DFT results

Within GGA-PBE, the point defect Cd_Mg (next to 3 Ge and 9 Mg) in rhombohedral Mg5Ge in R32 (substitution level 1/20) is found to have a unit-cell edge length a of 5.459 Å, a c of 14.99 Å, a mean dopant-site bond length (CN = 12) of 3.149 Å and a change in average atomic volume of 0.194 %.

Within r²SCAN, a film, in (11-20) orientation, of ordered Ga0.5Al0.5N (≈8-Å-thick layer) is found to have an ionization potential (IP) of 5.92 eV.

Within PBE+D3(BJ), Heusler InCu2Lu(110) in Fm-3m (9.1 Å thick film) (remark: doubtful: it includes the strain energy of another functional's geometry) is found to have a surface energy per unit area of 1.75 J/m2.

Within GGA-PBEsol, the point defect B_N (next to 6 Hf) in rhombohedral ZrHfCN in R3m (substitution level 1/8) is found to have a unit-cell edge length a of 3.258 Å, a c of 31.85 Å, a mean dopant-site bond length (CN = 6) of 2.308 Å and a change in average atomic volume of 1.135 %.

Within GGA-PBE, the (10-10) surface of TaCu in R-3m (6.5 Å film) is found to have a workfunction of 4.38 eV.

A film, in (100) orientation, of TiTaSi2 (about 10 Å thick, orientation given in the ordered crystal's axes, with zirconium in place of the outermost titanium) was studied in PBE+rVV10L, where its calculated VBM–CBM gap equals 0.00 eV.

orthorhombic Ta3CN2(010) in Amm2 (18.5 Å thick film) was studied in PET-OMAD-S (machine-learned potential), where its surface energy per unit area equals 3.18 J/m2.

A neutral H interstitial in 2H-GaCuO2 in P63/mmc (32-atom cell) was studied in r²SCAN, where its calculated E_gap (HOMO-LUMO) equals 0.000 eV.

Within rev-vdW-DF2, a 2D sheet of PbO-type FeTe (2L) is found to have an electronic density of states near the Fermi level (within about 0.2 eV) of 0.644 states/eV per atom, a spin polarization near the Fermi level of 7.47 % and a highest spin moment of any atom of 1.968 μB.

Within PET-OMat-S (machine-learned potential), InScSe3 in P63/mmc is found to have an average volume per atom of 27.4 Å³/atom.

Within DFT-LDA, the (010) surface of Si2P2O in Cmc21 (9.5 Å film) (remark: doubtful: it includes the strain energy of another functional's geometry) is found to have a surface energy per unit area of 0.92 J/m2.

Within r²SCAN+rVV10, a 2D sheet of rhombohedral SnPbSe2Te in R3m (3L) is found to have an electronic density of states near the Fermi level (within about 0.2 eV) of 0.281 states/eV per atom.

Within HSE06@PBE, monoclinic ordered Sn0.25Si0.75O2 in C2 is found to have a calculated VBM–CBM gap of 5.42 eV.

Within GGA-PBEsol, monoclinic ordered Cd0.5Zn0.5Te in Cm is found to have a formation energy of -0.38 eV per atom.

The (010) surface of Bi2Sb2Se3Te3 in C2/m (8.4 Å film) was studied in GGA-PBEsol, where its electron affinity χ equals 4.14 eV.

orthorhombic MoVB4 in Pmmm was studied in GGA-PBEsol, where its unit-cell edge length a equals 3.024 Å, its b equals 3.094 Å and its c equals 5.239 Å.

orthorhombic PbMg2BaSb in Pmm2 was studied in r²SCAN+rVV10, where its electronic density of states near the Fermi level (within about 0.4 eV) equals 0.183 states/eV per atom.

Within optB88-vdW, orthorhombic ordered InBr0.5I0.5(110) in Amm2 (9.8 Å thick film) is found to have an electron affinity χ of 3.31 eV.

monoclinic Al3GaPSb3 in Pm was studied in PET-OMAD-S (machine-learned potential), where its formation energy equals -0.18 eV per atom.

rock-salt VC(001) in Fm-3m (18.5 Å thick film) was studied in PET-OMat-S (machine-learned potential), where its surface energy per unit area equals 1.00 J/m2. Measurements on VC (Fm-3m) find a mean surface energy of 1.35 J/m².

Within GGA-PBE, the (110) surface of HfW in Pm-3m (11.6 Å film) is found to have a workfunction of 4.32 eV.

Within revTPSS, hexagonal MgKAs(11-20) in P63mc (6.7 Å thick film) (remark: doubtful: it includes the strain energy of another functional's geometry) is found to have a surface energy per unit area of 0.43 J/m2.

Within B3LYP, the point defect Sb_Hf in monoclinic HfGeO4 in C2/c (substitution level 1/4) is found to have a calculated largest gap near EF of 2.651 eV and a calculated E_gap (HOMO-LUMO) of 0.000 eV.

trigonal TiZrHfN3 in P3m1 was studied in optB88-vdW, where its electronic density of states near the Fermi level (within about 0.4 eV) equals 0.350 states/eV per atom.

The point defect Fe_Rh (4-fold site) in hexagonal Rh6MgAs4 in P-6m2 (substitution level 1/18) was studied in r²SCAN, where its substitution energy equals 1.42 eV.

Within GGA-PBEsol, tetragonal ordered Si0.5Ge0.5O2 in I41md is found to have an average volume per atom of 8.6 Å³/atom.

rhombohedral Zn4CdS4Se(11-20) in R3m (7.9 Å thick film) was studied in GGA-PBE, where its ⟨dNN⟩ equals 2.340 Å, its z_max − z_min of the slab's atomic positions equals 7.089 Å and its shortest interatomic distance equals 2.269 Å.

The point defect N_O in rhombohedral CsIO3 in R3m (substitution level 1/27) was studied in GGA-PBEsol, where its net magnetic moment of the simulation cell (spin only) equals 1 μB and its highest spin moment of any atom equals 0.577 μB.

The point defect Bi_Sn in trigonal SnPb2Se3 in P-3m1 (substitution level 1/4) was studied in GGA-PBE, where its unit-cell edge length a equals 4.387 Å, its c equals 10.60 Å, its mean dopant-site bond length (CN = 6) equals 3.019 Å and its change in average atomic volume equals 0.323 %.

Within GGA-PBE, monoclinic Bi3SbSeTe5 in Cm is found to have an average volume per atom of 35.4 Å³/atom.

Within DFT-LDA, the point defect V_Si^0 in alpha-SrSi2 (in the strontium-rich limit, using a cell of 24 atoms) (remark: doubtful: it includes the strain energy of another functional's geometry) is found to have an energy of formation of 0.66 eV.

A 2D sheet of trigonal Mg4H2O5 in P-3m1 (2L) was studied in revPBE+D3(BJ), where its harmonic mean of the directional hole effective masses equals 0.795 m_0.